Calculated properties

Task: estimate the r2SCAN + spin-orbit coupling result for rhombohedral elemental bismuth (#166) (remark: The undoped crystal's own electrons and holes change the coefficient by 10 μV/K or more up to 10¹⁹ per cm³ at 300 K, up to 10²⁰ at 600 K and up to 10²⁰ at 900 K, and the second set's often at heavier doping and lower temperature too. Those values, of which some even have their sign reversed, hang on the overlap, and on giving electrons and holes the same relaxation time. r2SCAN can close a real gap. HSE06 gives these bands no gap).
Answer: Seebeck coefficient at zero doping and 300 K with 1/τ(E) ∝ DOS(E) -79 μV/K, Seebeck coefficient at zero doping and 600 K with 1/τ(E) ∝ DOS(E) -60 μV/K and Seebeck coefficient at zero doping and 900 K with 1/τ(E) ∝ DOS(E) -44 μV/K

Q: What does r2SCAN+rVV10 give for orthorhombic PdCs$_2$Sb$_2$ (#63)?
A: The RMS atomic displacement (Cs, a axis, 298 K) is 0.187 Å, the u$_{rms}$(Cs) along b at 298 K is 0.188 Å, the rms displacement of Cs along c at 298 K is 0.176 Å, the RMS atomic displacement (Pd, a axis, 298 K) is 0.229 Å, the u$_{rms}$(Pd) along b at 298 K is 0.136 Å and the rms displacement of Pd along c at 298 K is 0.142 Å.